orthorhombic CaSc2O4(001) with a body-centered cubic Nb(110) overlayer; r2SCAN+rVV10 with HSE06 band edges (remark: this method failed a lab check: a barrier's change between two metals on one substrate); electron barrier 1.13 eV; hole barrier 4.06 eV
orthorhombic Zn2SnO4(001) [spinel (100)] deposited on cubic SrTiO3(100); r2SCAN+rVV10; work of separation 1.41 J/m²; shortest distance across 1.89 Å; interface dipole 0.106 eV
CuNbTe2 in P21/m, No. 11; DFT (r2SCAN); energy of formation -0.40 eV/atom
Pm-3m NdHg(110) on P-3m1 CaCd2As2(0001); r2SCAN+rVV10 (remark: this method failed a lab check: work of separation); work of separation 1.49 J/m²
P63/mmc Hf(10-11) on P42/mnm CrO2(110); r2SCAN+rVV10; work of separation 6.70 J/m²; shortest distance across 2.08 Å; contact potential -1.99 eV
Pm-3m YMg(100) on Fm-3m BaO(100); r2SCAN+rVV10 with HSE06 band edges (remark: this method failed a lab check: a barrier's change between two metals on one substrate); electron barrier 0.0245 eV; hole barrier 3.20 eV
hexagonal Mg(10-11) deposited on hexagonal SrAgP(10-10); r2SCAN+rVV10; shortest distance across 2.58 Å; interface dipole 0.352 eV
cubic ZnGa2O4(100) with a cubic YPd3(100) overlayer; r2SCAN+rVV10 with HSE06 band edges (remark: this method failed a lab check: a barrier's change between two metals on one substrate); electron barrier 0.285 eV; hole barrier 4.13 eV
Ta2AlC MAX phase in P63/mmc, No. 194; DFT (r2SCAN); net moment 0.00 μB/atom
tetragonal Ca4Sb2O(001)/hexagonal WS2(0001); r2SCAN+rVV10 with HSE06 band edges; valence offset (film less substrate) 1.34 eV; conduction offset (film less substrate) 1.20 eV
Fm-3m Al(100) on I-43d Bi4Ge3O12(100); r2SCAN+rVV10 (remark: this method failed a lab check: work of separation); work of separation 1.85 J/m²
orthorhombic Si2CN4(100)/cubic Ca3BiN(110); r2SCAN+rVV10 with HSE06 band edges; valence offset (film less substrate) -3.05 eV; conduction offset (film less substrate) 2.01 eV